Compound & Space group & Theory & Volume per atom [Å3/atom] \\
\hline
NdNi2SnSb & P4/nmm & r2SCAN & 20 \\